Computed values

Within HISS, Lu on Hf's site next to a vacancy of O in monoclinic HfO2 (P21/c) (on the O site with 3 Hf neighbours at a mean 2.08 Å, net spin 0 μB at charge +1 and 1 μB at charge 0, in a metastable form at charge 0) (remark: the host also self-traps holes; such values missed their lab check) is found to have a vertical PL energy, valence band hole captured by the defect at q = 0 of 3.19 eV and a vertical absorption energy for exciting a valence band electron to the defect at charge +1 of 6.00 eV.